First-principles data

HSE06 run on 4H-SiC, Si-site Ge (GeSi), 2b site, CN = 4 (C), d_avg = 1.89 Å finished: shortest Ge–C bond length, q = 0 = 1.95 angstrom, off-center displacement of Ge (charge state 0) = 0.00 angstrom